Calculated properties

| formula | space group | method | remark | result |
|---|---|---|---|---|
| triclinic BAsO3 | P-1 | r2SCAN+rVV10 | without LO-TO splitting | ω_max(Γ) 1278 cm⁻¹ |
| monoclinic Sr2YBiO6 | P21/c | r²SCAN | - | first moment of the normalized strontium partial phonon density of states 129 cm⁻¹; first moment of the normalized yttrium partial phonon density of states 201 cm⁻¹; first moment of the normalized bismuth partial phonon density of states 166 cm⁻¹; first moment of the normalized oxygen partial phonon density of states 368 cm⁻¹ |